Computed values

formula	symmetry	system	functional	remark	result
amorphous InGaZnO<sub>4</sub>	-	O atom (bonded to 3 In; 2.27 Å from the defect) at interstitial H (charge +1; as a hydroxyl; nearest metals In at 2.4 Å, In at 2.6 Å, Ga at 2.9 Å, In at 3.0 Å and Ga at 3.1 Å)	HSE06 on r²SCAN geometries	such values missed their lab check; a learned potential made the glass	C_Q (e²qQ/h) of ¹⁷O 4.80 MHz
W	Im-3m	-	PBEsol + Boltzmann transport	-	ρ<sub>ph</sub>(295 K) 5.04 micro-ohm cm; ρ<sub>ph</sub>(373 K) 6.49 micro-ohm cm; ρ<sub>ph</sub>(673 K) 11.9 micro-ohm cm
the gas-phase reaction SiH3(OH) → SiH2 + H2O	-	-	PBE0-D3(BJ)	not checked against measurements	ΔH_298K for the reaction 311.8 kJ/mol; ΔrS(298 K, 1 bar) 138 J/(mol K)
amorphous In-Zn mixed oxide with a molar In-to-Zn ratio of 1:1	-	Zn atom (bonded to 4 O at 1.91 to 2.02 Å), melt-quench model no. 3, without defects	DFT-r2SCAN	such values missed their lab check; a learned potential made the glass	⁶⁷Zn quadrupolar coupling constant C_Q 11.1 MHz; quadrupole asymmetry parameter η 0.74
ZrF<sub>4</sub> on the bare copper (111) surface	-	molecularly adsorbed at 1.14 per nm²	vdW-DF2	the same calculation in r2SCAN+rVV10 missed its lab check	adsorption energy E<sub>ads</sub> (negative = exothermic) -0.31 eV
amorphous HfO<sub>2</sub> with 6.7 OH/nm²	-	reaction O-H* + HfCl4 → O-HfCl3* + HCl at a full inhibitor layer of (dimethylamino)trimethylsilane (bound by SiMe3(NMe2) + H* → SiC3H9* + C2H7N; 2.5 per nm²), lateral cell area 1.19 nm², under 10 Pa of gas	transition-state theory on optB88-vdW//r²SCAN+rVV10	not checked against measurements; one patch of a glass that a learned potential made; with estimated vibrations	lg(r<sub>net</sub> / s⁻¹) per site, competing pathways excluded, T = 150 °C 1.4; lg(r<sub>net</sub> / s⁻¹) per site, competing pathways excluded, T = 250 °C 0.7; lg(r<sub>net</sub> / s⁻¹) per site, competing pathways excluded, T = 350 °C 0.3
atomic N adsorbed on H-covered Ru(0001) (1 ML H in fcc sites)	-	areal density of adsorbates: 0.99 nm⁻²	RPBE	not checked against measurements; at best metastable, as a reacted form is lower in r2SCAN+rVV10; a bond of the surface opens	adsorption energy E<sub>ads</sub> (negative = exothermic) -3.99 eV; ΔE<sub>ads</sub> relative to ½ N<sub>2</sub>(g) 1.07 eV
isolated neutral Tc–Sn atom pair	-	pair energy minus the sum of the isolated-atom energies, lowest state found	scalar-relativistic PBE0	not checked against measurements	potential energy of interaction with the atoms 0.35 Å apart 8432.4 eV; potential energy of interaction with the atoms 0.4 Å apart 5785.3 eV; potential energy of interaction with the atoms 0.45 Å apart 4149.0 eV; potential energy of interaction with the atoms 0.5 Å apart 3078.2 eV; potential energy of interaction with the atoms 0.6 Å apart 1764.9 eV; potential energy of interaction with the atoms 0.7 Å apart 1017.3 eV
Ga-doped Si (Fd-3m, 9.2×10²⁰ cm⁻³, 1.85 at.% substitutional Ga)	-	periodic dopants in the neutral charge state, lattice vectors of the r2SCAN-relaxed undoped host, spin-orbit effects omitted	LAK on r²SCAN geometries	the same calculation in HSE06 missed its lab check	free-hole optical mass m<sub>opt</sub> 0.394 m_e; ħω_p 1.79 eV
HF-promoted aqueous-phase hydrolysis of the Si-O linkage in the Si(OSiH<sub>3</sub>)(OH)<sub>2</sub>-OSiH<sub>3</sub> cluster representing SiO<sub>2</sub>	-	3 extra explicit H2O, [etchant] = 1 M, associative pathway	ωB97M-V/C-PCM//B3LYP-D4	this method missed its lab check; in ωB97M-V/SMD it lies below a neighboring minimum, so is no barrier from that side	Gibbs free energy change from the isolated reactants to transition state 3 (silicon–oxygen bond scission) at 25 °C 86.8 kJ/mol
a-HfO<sub>2</sub> on a-Al<sub>2</sub>O<sub>3</sub>	-	Hf atom (bonded to 6 O at 1.92 to 2.23 Å; 3.0 Å from the defect's centre; 5.9 Å into the amorphous HfO2 from the interface) at interstitial H (charge +1; 4.7 Å into the amorphous HfO2 from the interface) in a stack	PBEsol ΔSCF on HSE06 geometries	atoms' shifts narrowly missed their lab check; one small model of the interface; the frozen core made Hf's shifts 21% too large in test molecules	Hf 4f core-level shift relative to the same atom in the defect-free structure 0.14 eV; initial-state part of the defect-induced Hf 4f BE shift (same atom, with vs. without the defect) 0.13 eV; final-state relaxation contribution to the Hf 4f BE shift vs. the same atom with no defect 0.01 eV
gas-phase dissociative electron attachment e⁻ + ZrCp(OH)2 → Zr(OH)2 + Cp⁻	-	-	PBE0-D3(BJ)//ωB97X-D3(BJ)	not checked against measurements; a ground state's spin is unsure	thermodynamic energy threshold E<sub>thr</sub> at 0 K 2.79 eV
aqueous cleavage of the Si-Si bond of SiH-Si at a corner of a ten-atom cage cut from silicon and capped with H, as on a (111) face (a cluster model of silicon) by HF	-	3 additional explicit waters, etchant concentration 1 mol/L, direct mechanism with no adduct formation, alternative to the lowest-energy path located	PBE0-D3(BJ)/SMD//B3LYP-D4	this method missed its lab check	effective activation Gibbs energy at 25 °C (maximum rise above the lowest preceding minimum, reactants included) 138.5 kJ/mol
surface reaction CpAl(N(CH<sub>3</sub>)<sub>2</sub>)2(ads) → Al(N(CH<sub>3</sub>)<sub>2</sub>)2(ads) + Cp(ads) on Al/Rh-terminated RhAl(110)	-	-	harmonic transition-state theory on optB88-vdW//rev-vdW-DF2	the same calculation in rev-vdW-DF2 missed its lab check on barriers; an earlier saddle may be higher	log10(k<sub>1</sub>/s⁻¹), forward step, T = 200 °C 13.0; log10(k<sub>1</sub>/s⁻¹), forward step, T = 300 °C 13.1; log10(k<sub>1</sub>/s⁻¹), forward step, T = 400 °C 13.1; log10 of the reverse rate coefficient in s⁻¹ per surface site at 300 °C, for unit coverages of the reacting species 5.0; log10 of the reactive sticking probability at 300 °C 0.0
gaseous Fe(C4H6)(CO)2	-	name: (butadiene)dicarbonyliron	ωB97X-D3(BJ)	a ground state's spin is unsure	charge on the Fe atom from Hirshfeld population analysis (HPA) 0.07 e; Hirshfeld charge on the butadiene ligand -0.09 e; least positive Hirshfeld partial charge among the CO ligands 0.00 e; max. signed Hirshfeld charge on one CO ligand 0.01 e; Hirshfeld spin density on Fe 2.02; Hirshfeld spin population on the butadiene ligand -0.11
a bilayer of α-In2Se3 (fourfold side down) on α-In2Se3 (fourfold side up) in AcBbA CbBaC stacking	-	sites lettered from the bottom, anions in capitals	r²SCAN+rVV10	not checked against measurements	energy relative to AcBbA BaAcB stacking -0.95 meV per unit cell; vertical distance between the nearest atomic planes of adjacent layers 3.100 Å; interlayer shear mode of rigid layers 12.3 cm^-1; interlayer breathing mode of rigid layers 20.1 cm^-1
single Ti-for-Ir substitution in the uppermost atomic plane of Ir(111)	-	-	BEEF-vdW on rescaled rev-vdW-DF2 geometries	the same calculation in rev-vdW-DF2 missed its lab check on pure metals	substitutional energy of Ti at the Ir site (μ_Ti and μ_Ir from the pure solids) -2.31 eV; seg. energy (ref. like site at depth 4.4 Å, negative favors this site) 0.30 eV
the 180° domain wall on (11-20) in wurtzite BN	-	the armchair inversion boundary	LDA on r²SCAN+rVV10 geometries	not checked against measurements	domain wall energy density 997.4 mJ/m²; activation energy per unit area for moving the entire domain wall one step 992.3 mJ/m²
bimolecular gas-phase exchange SiCl(CH<sub>3</sub>)<sub>3</sub> + BH<sub>3</sub> → SiHCl(CH<sub>3</sub>)<sub>2</sub> + BH<sub>2</sub>CH<sub>3</sub>	-	-	ωB97X-D3(BJ)	-	S(TS) − S(separated reactants) at 298 K and 1 bar on the singlet spin surface -152.3 J/(mol K); vibrational zero-point component of Δ‡H on the singlet PES referenced to the separated reactants 19.8 kJ/mol
the reaction Ni(CH2CHCH2)2(g) → Ni(s) + 3 C2H2(g) + 2 H2(g)	-	-	CCSD(T) with measured sublimation enthalpies	-	ΔH_298K for the reaction 5.37 eV
pristine CoSi<sub>2</sub>(111) terminated by a complete Si–Co–Si triple layer	-	F atom (bonded to C; one of 3 alike) of intact adsorbed CF3COOH, adsorbed at an areal density of 0.91/nm²	r²SCAN on r²SCAN+rVV10 geometries	at best metastable, as a reacted form is lower	ground-state Bader charge of F -0.66 e; atoms-in-molecules (AIM) charge on F with the core vacancy present and its charge counted 0.05 e; ΔN<sub>Bader</sub> of the adsorbate (core-hole state minus ground state, overestimates charge transfer) 0.35
Si (silicon)	-	H at an interstitial site (H<sub>i</sub>), chemical potentials referenced to the elemental phases	rev-vdW-DF2 with HSE06 band edges	not checked against measurements	E<sub>form</sub> (E<sub>F</sub> at midgap) 1.42 eV; lowest-formation-energy charge state at midgap 1 e
SiH2Cl2 adsorbed on bare α-Al2O3(0001)	-	coverage 0.73 per nm², intact	HSE06-D3//r²SCAN+rVV10	not checked against measurements; at best metastable, as a reacted form is lower in r2SCAN+rVV10	adsorption energy E<sub>ads</sub> (negative = exothermic) -1.10 eV
the gas-phase dissociative electron attachment e⁻ + ReS → Re + S⁻	-	-	ωB97M-V//ωB97X-D3(BJ)	not checked against measurements; a ground state's spin is unsure	thermodynamic energy threshold E<sub>thr</sub> at 0 K 1.34 eV
the second intermediate in the aqueous cleavage of the Si-N bond of Si(NH2)2(OH)-N(SiH3)2 (a cluster model of silicon nitride) by HF	-	3 further explicit waters, etchant at 1 mol/L, associative path; at this point: adduct	ωB97M-V/SMD//B3LYP-D4	-	Si(central)–N(leaving) Wiberg index 0.69; q<sub>IAO</sub>(central Si) 1.84 e; IAO charge on the leaving N -1.35 e; Wiberg bond index of the newly formed Si–F bond 0.58
dissociation of adsorbed SiH<sub>3</sub>CH<sub>2</sub>CHCH<sub>2</sub> into adsorbed SiH<sub>2</sub>CH<sub>2</sub>CHCH<sub>2</sub> and an adsorbed H atom on Si-terminated IrSi(011) (axes b < a < c)	-	-	harmonic transition-state theory on r²SCAN+rVV10//rev-vdW-DF2	the same calculation in rev-vdW-DF2 missed its lab check on barriers; it probably has a faster way to split	log10 of the reverse rate coefficient in s⁻¹ per surface site at 300 °C, for unit coverages of the reacting species -6.0; log10 of the reactive sticking probability at 300 °C 0.0
Nb-substituted orthorhombic Pca2_1 Hf<sub>0.5</sub>Zr<sub>0.5</sub>O<sub>2</sub> (Nb on 12.5% of cation sites) compensated by vacancies on 3.12% of cation sites	-	unstressed, disorder represented by a single Zr<sub>14</sub>Hf<sub>13</sub>Nb<sub>4</sub>O<sub>64</sub> quasirandom cell	DFT-HSE06	not checked against measurements	mean optical dielectric constant 4.65
amorphous Ga-Zn mixed oxide with a molar Ga-to-Zn ratio of 5:1	-	O vacancy (charge +1; the missing O was bonded to 3 Ga; nearest metals Ga at 1.6 Å, Ga at 1.7 Å, Ga at 2.6 Å, Ga at 3.3 Å and Ga at 3.4 Å)	DFT-r2SCAN	not checked against measurements; a learned potential made the glass; the structure isn't a minimum in HSE06; this form is never the stable one in HSE06	overall ESR hyperfine broadening from In, Ga and H nuclei (standard deviation σ) 45.1 mT; RMS field spread σ<sub>B</sub> of the whole In, Ga and H EPR hyperfine pattern about its center of gravity (largest single-nucleus contribution excluded) 28.0 mT; spin delocalization (participation ratio, fraction of the ~170-atom cell) 0.050
interstitial C in a stack of orthorhombic Hf0.5Zr0.5O2 between TiN(111) electrodes with 5.6 more O per nm²	-	1.4 Å from the terminating plane of the electrode at interface 1, density per area 6.3×10¹³ cm⁻²	LAK	one site in one model; the defect moves or rebonds away from this site; the oxide holds a little charge at the Fermi level; only its sign was checked against measurements	change in electron barrier height, ΔΦ<sub>B</sub>,n (positive = higher EWF) 0.15 eV
initially bare anatase TiO2(101), after adsorbing 3.4 HBr per nm²	-	reaction HBr(g) → HBr(surface, split or whole), 1.16 nm² cell	HSE06//r²SCAN+rVV10	not checked against measurements	ΔE<sub>r</sub> averaged over coverage from 0 to this value -0.97 eV; mean ΔE<sub>rxn</sub> from 2.6 nm⁻² up to this coverage -0.99 eV
the reaction Al(MeCp)I* → Al(MeCp)* + I* on Al/Sc-terminated Al3Sc(111)	-	-	optB88-vdW//rev-vdW-DF2	the same calculation in rev-vdW-DF2 missed its lab check; an adsorbate has partly split	intrinsic activation energy of the surface step, from the adsorbed reactant 0.04 eV
an isolated pair of neutral Lu and Pt atoms	-	lowest electronic state found, spin-unrestricted	scalar-relativistic MP2	unlike r2SCAN's	number of spin-up minus spin-down electrons with the atoms 0.9 Å apart 1